First-principles data

When LiPaPN (space group P4/nmm) is calculated with r2SCAN shifted to the HSE06 gap + SOC, the calculated absorption onset energy minus bandgap is 0.23 eV, the E_onset (direct absorption, α = 10/μm) is 1.62 eV, the direct optical absorption coefficient α at λ = 589 nm is 34 per μm and the ideal solar cell efficiency η (thickness L = 0.5 μm, direct absorption) is 10.8 %.
When BaCdOSe (space group P63mc) is calculated with r2SCAN+rVV10 shifted to the HSE06 gap, the calculated absorption onset energy minus bandgap is 0.02 eV, the E_onset (direct absorption, α = 10/μm) is 3.38 eV, the direct optical absorption coefficient α at λ = 589 nm is 0.00 per μm and the ideal solar cell efficiency η (thickness L = 0.5 μm, direct absorption) is 9.0 %.